[r²SCAN with a full core hole] amorphous phase of InGaZnO4 (270 K/ps quench), O atom (neighbours Ga at 1.82 Å (which has 4 O), Zn at 1.95 Å (4 O), In at 2.09 Å (3 O); 2.6 Å from the defect) at an O vacancy (charge 0; the missing O was bonded to 1 In and 3 Zn; nearest metals In at 1.4 Å, Zn at 1.7 Å, Zn at 2.1 Å, Zn at 2.4 Å and Ga at 3.7 Å), spectrum broadened by 1 eV, photon energies calibrated using the experimental ZnO peak (remark: not checked against measurements; a learned potential made the glass): O K-edge absorption cross section at the 1st of 2 peaks = 1.05 Mb, maximum cross-section σ_max of O K-edge absorption peak 2 of 2 = 0.45 Mb